Task: estimate the r2SCAN result for Cu3Au2Ga (Cmmm).
Answer: states at the Fermi level 0.29 per eV per atom

Q: What does r2SCAN give for Sr2Ir3Al9 (Cmcm)?
A: The states at the Fermi level is 0.28 per eV per atom.

Task: estimate the r2SCAN result for ZrTi2Nb2 (P2/c).
Answer: states at the Fermi level 1.28 per eV per atom

Q: What does r2SCAN give for Ag3Au2Zn3 (Pmmm, orthorhombic)?
A: The states at the Fermi level is 0.25 per eV per atom.

Q: What does r2SCAN give for BaGaSc (P4/nmm, tetragonal)?
A: The states at the Fermi level is 0.16 per eV per atom.

Q: What does r2SCAN+rVV10 give for Bi2CaIn2 (Cmcm, orthorhombic)?
A: The states at the Fermi level is 0.42 per eV per atom.

Task: estimate the r2SCAN result for Cu3Sr2 (Cmcm, orthorhombic).
Answer: states at the Fermi level 0.47 per eV per atom

Q: What does r2SCAN give for Mg3Pd12Y (P4/mmm, tetragonal)?
A: The states at the Fermi level is 0.81 per eV per atom.

Task: estimate the r2SCAN result for La2P4Pd3Zn (P-4m2, tetragonal).
Answer: states at the Fermi level 0.37 per eV per atom

Task: estimate the r2SCAN+rVV10 result for P2SbSn4 (R-3m, rhombohedral).
Answer: states at the Fermi level 0.26 per eV per atom

Task: estimate the r2SCAN+U result for Bi4CaCu3O12 (Im-3, cubic).
Answer: states at the Fermi level 0.13 per eV per atom

Task: estimate the r2SCAN result for InCr5Se8 (F-43m).
Answer: states at the Fermi level 0.022 per eV per atom

Task: estimate the r2SCAN result for Co14FeNi (Amm2, orthorhombic).
Answer: states at the Fermi level 0.59 per eV per atom

Q: What does r2SCAN give for AuCV2 (R-3m, rhombohedral)?
A: The states at the Fermi level is 0.55 per eV per atom.

Task: estimate the r2SCAN result for HfP2 (I4/mcm, tetragonal).
Answer: states at the Fermi level 0.13 per eV per atom

Q: What does r2SCAN give for AuCuSi (F-43m, cubic)?
A: The states at the Fermi level is 0.35 per eV per atom.

Task: estimate the r2SCAN result for CuIrMgSc (F-43m, cubic).
Answer: states at the Fermi level 0.52 per eV per atom

Q: What does r2SCAN give for LaPdCuGe2 (P4/nmm)?
A: The states at the Fermi level is 0.36 per eV per atom.

Q: What does r2SCAN give for TaCr2 (P63/mmc)?
A: The states at the Fermi level is 0.76 per eV per atom.

Task: estimate the r2SCAN result for Ga6La2Sr (P6/mmm, hexagonal).
Answer: states at the Fermi level 0.47 per eV per atom

Q: What does r2SCAN give for CoIr4La2P3 (P-4m2, tetragonal)?
A: The states at the Fermi level is 0.44 per eV per atom.

Q: What does r2SCAN give for Ga2Pd3Sr3 (Cmcm, orthorhombic)?
A: The states at the Fermi level is 0.48 per eV per atom.

Task: estimate the r2SCAN result for Ba3Pd9Sn2 (Immm).
Answer: states at the Fermi level 0.34 per eV per atom

Task: estimate the r2SCAN result for AsO6Pt2 (P4_2/mnm, tetragonal).
Answer: states at the Fermi level 0.16 per eV per atom

Q: What does r2SCAN give for NaNiS4U (P2_1/m, monoclinic)?
A: The states at the Fermi level is 0.40 per eV per atom.

Task: estimate the r2SCAN result for Bi5Sb2O12 (C2/m).
Answer: states at the Fermi level 0.082 per eV per atom

Q: What does r2SCAN give for Co2NiPd (P4/nmm, tetragonal)?
A: The states at the Fermi level is 0.77 per eV per atom.

Q: What does r2SCAN give for Cr11NiS16 (P-1, triclinic)?
A: The states at the Fermi level is 0.21 per eV per atom.

Q: What does r2SCAN give for IrMgNbRh (F-43m, cubic)?
A: The states at the Fermi level is 0.81 per eV per atom.

Q: What does r2SCAN+U give for MgNiO4Rh (Imma, orthorhombic)?
A: The states at the Fermi level is 0.42 per eV per atom.

Task: estimate the r2SCAN result for AuMg8Pd2 (C2/m, monoclinic).
Answer: states at the Fermi level 0.35 per eV per atom

Q: What does r2SCAN give for FeSb2 (Pnnm, orthorhombic)?
A: The states at the Fermi level is 0.20 per eV per atom.